{"formula": "Bi2OSe2", "sg": "R-3m", "xc": "HSE06+D3", "net moment [μB/atom]": 0.00}
{"formula": "LaY31Ag32", "sg": "Im-3m", "case": "temperature: 1200", "xc": "PET-MAD, by classical dynamics at 300 K", "linear thermal expansion at 300 K in dynamics under a universal potential [10⁻⁶/K]": 14.4}
{"formula": "Ir11Zn6B5", "sg": "Pmm2", "xc": "r2SCAN", "density [g/cm³]": 15.56, "energy above competing phases [meV/atom]": -9, "cohesive energy [eV/atom]": 5.66, "states at Fermi level [per eV per atom]": 0.25}
{"formula": "HgBiAs", "sg": "Pmn21", "xc": "r²SCAN+rVV10", "volume [Å³/atom]": 27.0}
{"formula": "platinum(II,IV) oxide (Pt3O4)", "sg": "Pm-3n", "xc": "r2SCAN", "shear modulus [GPa]": 63, "Young's modulus [GPa]": 173}
{"formula": "BaSrCaMoO6", "sg": "F-43m", "xc": "HSE06", "calculated least direct gap [eV]": 3.50}
{"formula": "K2Ag2SnSe4", "sg": "P2/c", "case": "neutral vacant Se site, under selenium-rich conditions", "xc": "r2SCAN", "defect formation energy [eV]": 1.36}
{"formula": "ordered Cu2Hg0.6Zn0.4SnS4", "sg": "C2", "case": "neutral vacant Zn site, under zinc-rich conditions", "xc": "r2SCAN", "defect formation energy [eV]": 2.26}
{"formula": "Tl3TaSe2S2", "sg": "P-421m", "xc": "r²SCAN+rVV10", "volume [Å³/atom]": 29.4}
{"formula": "Be2Si2SbP3", "sg": "C2", "xc": "r2SCAN", "bulk modulus [GPa]": 88}
{"formula": "IrSb6O12", "sg": "R-3", "xc": "r2SCAN", "volume [Å³/atom]": 15.9}
{"formula": "Nd2PdO4", "sg": "Cmce", "case": "gap: HSE06, wavelength: 589, thickness: 500", "xc": "r²SCAN with independent particles and HSE06's gap", "spread of the onset of absorption between polarisations [eV]": 0.24, "absorption coefficient at 589 nm [per μm]": 0.04, "limiting solar efficiency of a film 500 nm thick [%]": 10.1, "electronic permittivity by independent particles": 5.84}